Simulation summary

free-standing 2H-MoS$_2$ monolayer with Si at the Mo site
functional: r²SCAN+rVV10
remark: such values missed their lab check
double acceptor level (-/2-) above E$_v$: 1.84 eV
double acceptor level (-/2-) below E$_c$: -0.07 eV
defect level ε(-1/-2) with respect to the vacuum level: -4.32 eV

beta-Si$_3$N$_4$ (P6$_3$/m), point defect H$_{\mathrm{N}}$, Wyckoff position 2c, coordinated by 3 Si at an average distance of 1.73 Å
functional: DD-RSH-CAM
remark: a charge may not be stable; the carriers may be the host's own
transition level (3-/4-) above E$_v$: 6.81 eV
transition level (3-/4-) below E$_c$: 0.08 eV

quartz (SiO$_2$) (P3$_2$21), point defect P$_{\mathrm{Si}}$, net magnetization 1 μB (q = 0), 0 μB (q = -1), metastable geometry for q = 0
functional: r2SCAN
remark: one charge is never the lowest (negative U); this method missed its lab check
acceptor level (0/-) above E$_v$: 4.51 eV
acceptor level (0/-) below E$_c$: 2.10 eV

monoclinic ZnGaInO$_4$ (P2/m), nearest-neighbor Li$_{\mathrm{Zn}}$–V$_{\mathrm{In}}$ pair, cation-ordered model, 6-fold O-coordinated In site, mean neighbour distance 2.19 Å, spin moment 1 μB at charge -1 and 2 μB at charge -2, higher-energy local minimum at charge -1
functional: DD-r²SCAN
remark: may be a broken-symmetry spin state; one charge is never the lowest (negative U)
double acceptor level (-/2-) above E$_v$: 1.53 eV
double acceptor level (-/2-) below E$_c$: 2.55 eV

corundum (Al$_2$O$_3$), point defect As$_{\mathrm{i}}$
functional: r²SCAN with HSE06 band edges
remark: a lower state may be missing; the guest may have taken a host atom's site; an unsure finite-size correction; the host's gap may be too narrow
transition level (5+/3+) above E$_v$: 1.95 eV
transition level (5+/3+) below E$_c$: 6.16 eV

freestanding 2H-WTe$_2$ monolayer with one W vacancy
functional: r²SCAN+rVV10
remark: such values missed their lab check
donor level (+/0) above E$_v$: 0.03 eV
donor level (+/0) below E$_c$: 1.14 eV
defect level ε(+1/0) with respect to the vacuum level: -4.85 eV
acceptor level (0/-) above E$_v$: 0.70 eV
acceptor level (0/-) below E$_c$: 0.47 eV
defect level ε(0/-1) with respect to the vacuum level: -4.17 eV

hexagonal La$_2$O$_3$, nearest-neighbor N$_{\mathrm{O}}$–N$_{\mathrm{O}}$ pair, lowest-energy configuration for each charge state
functional: HSE06
remark: not checked against measurements
triple donor level (3+/2+) above E$_v$: 2.38 eV
pressure coefficient of the (+3/+2) transition level relative to the valence band maximum: 8 meV/GPa
∂(E$_{CBM}$ − ε(+3/+2))/∂P: -3 meV/GPa

wurtzite AlN, point defect Ge$_{\mathrm{Al}}$, μ$_{tot}$(q = +1) = 0 μB, μ$_{tot}$(q = 0) = 1 μB
functional: r2SCAN
remark: one charge is never the lowest (negative U); this method missed its lab check
donor level (+/0) above E$_v$: 4.56 eV
donor level (+/0) below E$_c$: 0.35 eV

4H-SiC (P63mc), Ga on C's site, on the 2b site with 4 Si neighbours at a mean 1.88 Å
functional: r²SCAN with HSE06 band edges
remark: a charge may not be stable; an unsure finite-size correction; the host's gap may be too narrow; this method missed its lab check
triple donor level (3+/2+) above E$_v$: 0.12 eV
triple donor level (3+/2+) below E$_c$: 3.02 eV

substitutional C at the N site in a freestanding β-ZrNCl monolayer
functional: HSE06
remark: one charge is never the lowest in HSE06 (negative U); such values missed their lab check
donor level (+/0) above E$_v$: 1.59 eV
donor level (+/0) below E$_c$: 1.30 eV
defect level ε(+1/0) with respect to the vacuum level: -5.84 eV
acceptor level (0/-) above E$_v$: 1.35 eV
acceptor level (0/-) below E$_c$: 1.54 eV
defect level ε(0/-1) with respect to the vacuum level: -6.08 eV

HfZrO4 (Pc), vacancy of Hf next to interstitial H, an ordered alloy, in its lowest form at each charge
functional: r2SCAN
remark: not checked against measurements
transition level (-/3-) above E$_v$: 0.80 eV
pressure coefficient of the (-1/-3) transition level relative to the valence band maximum: 6 meV/GPa
∂(E$_{CBM}$ − ε(-1/-3))/∂P: 7 meV/GPa

an extra Cu atom in hydrogenated amorphous silicon carbide (SiC:H) with 42% H, mean over cells' lowest sites
functional: r2SCAN
remark: not checked against measurements; the glass is a bond-switching model
donor level (+/0) above E$_v$: 0.97 eV
acceptor level (0/-) above E$_v$: 1.45 eV

ferroelectric TaLiO$_3$, point defect Mo$_{\mathrm{Li}}$
functional: HSE06
remark: less sure for a partly filled d or f shell; the host's gap is unsure
transition level (+/-) above E$_v$: 4.56 eV
transition level (+/-) below E$_c$: 0.93 eV

zinc blende InP, point defect Ir$_{\mathrm{In}}$
functional: HSE06
remark: spin-orbit coupling matters here, and is left out; less sure for a partly filled d or f shell
donor level (+/0) above E$_v$: 0.71 eV
donor level (+/0) below E$_c$: 0.70 eV
acceptor level (0/-) above E$_v$: 1.08 eV
acceptor level (0/-) below E$_c$: 0.34 eV

CuAu-I AlGaAs$_2$, point defect Au$_{\mathrm{i}}$, alloy with ordered site occupancies
functional: HSE06
remark: a lower state may be missing; spin-orbit coupling matters here, and is left out; less sure for a partly filled d or f shell; this method missed its lab check
transition level (+/-) above E$_v$: 1.30 eV
transition level (+/-) below E$_c$: 0.55 eV

Si-I, point defect W$_{\mathrm{Si}}$, μ$_{tot}$(q = 0) = 2 μB, μ$_{tot}$(q = -1) = 1 μB
functional: HSE06
acceptor level (0/-) above E$_v$: 1.10 eV
acceptor level (0/-) below E$_c$: 0.04 eV